Q: What does r2SCAN ΔSCF give for a pair made of a strontium dopant on a zirconium site and a carbon dopant on an oxygen site in monoclinic ZrO2 (charge 0, on the O site with 3 Zr at 2.05 to 2.16 Å, atom: Zr with 6 O at 1.96 to 2.33 Å and 1 C at 2.18 Å, 2.2 Å from the defect) (remark: such values missed their lab check, which had only other elements)?
A: The Zr 3d core-level shift relative to the perfect crystal is -0.87 eV, the initial-state term of ΔEB(Zr 3d) (defective minus perfect crystal) is -0.66 eV and the ΔEB(Zr 3d) due to final-state effects (vs. the pristine host) is -0.21 eV.

Q: What does HSE06 ΔSCF give for a Zr atom (bonded to 6 O at 2.07 to 2.28 Å; 2.2 Å from the defect's centre; 4.0 Å into the orthorhombic Hf0.5Zr0.5O2 from the interface) at an O vacancy (charge +1; spin moment 1 μB; 4.5 Å into the orthorhombic Hf0.5Zr0.5O2 from the interface) in a stack of Hf0.5Zr0.5O2 (orthorhombic, (100) orientation) on SiO2 (amorphous) (remark: atoms' shifts narrowly missed their lab check; one small model of the interface; the alloy is an ordered stand-in; the mean of any spin-split line; includes a move of the unpaired electrons, which photoemission may not show)?
A: The ΔEB(Zr 3d) relative to the mean defect-free o-Hf0.5Zr0.5O2 line is -0.71 eV.